LiGaS2 [Pca21]; PBE (remark: doubtful: it includes the strain energy of another functional's geometry); formation energy from the elements -0.94 eV per atom
Cu3Ag3Sn2 [Pm]; PBEsol; formation energy from the elements 0.12 eV per atom
AlB5N6 [No. 38]; SevenNet-0+D3(BJ) (machine-learned potential); formation energy from the elements -1.10 eV per atom
SnGe3S2Se2 [Pm]; PBEsol (remark: doubtful: it includes the strain energy of another functional's geometry); formation energy from the elements -0.36 eV per atom
Ge2SSe [No. 166]; LDA; formation energy from the elements -0.30 eV per atom
strontium lead titanium oxide (SrPbTi2O6) [No. 25]; revTPSS (remark: doubtful: it includes the strain energy of another functional's geometry); formation energy from the elements -2.76 eV per atom
Hf2O8SiZr [No. 115]; SevenNet-l3i5 (machine-learned potential); formation energy from the elements -2.95 eV per atom
SnPb2SeTe2 [P-3m1]; TPSS (remark: doubtful: it includes the strain energy of another functional's geometry); formation energy from the elements -0.43 eV per atom
BaCuFTe [No. 129]; PET-MAD-S 1.6+D3(BJ) (machine-learned potential); formation energy from the elements -2.17 eV per atom
scandium aluminum nitride (Sc3AlN) [No. 221]; LDA; formation energy from the elements -1.29 eV per atom
rutile NbO2; PBE; formation energy from the elements -2.51 eV per atom [experimental value: formation enthalpy = -2.759 eV/atom (tetragonal, TiO2 type, 298 K)]
strontium zinc tantalum oxide (SrZnTaO4) [No. 107]; revPBE; formation energy from the elements -2.26 eV per atom